Simulation summary

| crystal | symmetry | system | functional | result |
|---|---|---|---|---|
| Sc9Mo11Ge4Si12 | #6 | - | r2SCAN meta-GGA | bulk modulus B 166 GPa |
| YSb3Se6 | P21/m | (100) surface | r2SCAN meta-GGA | specific surface energy 0.1 J/m^2 |
| beryllium cobalt sulfide (BeCo2S4) | #227 | - | r2SCAN meta-GGA | shear modulus μ 77 GPa; Young's modulus (Y) 191 GPa |
| Zr3Zn intermetallic | #123 | spin-orbit: if heavy | r2SCAN with the coupling to phonons | r2SCAN electronic specific heat coefficient γ, including any spin-orbit correction 16.52 mJ/(mol K²) |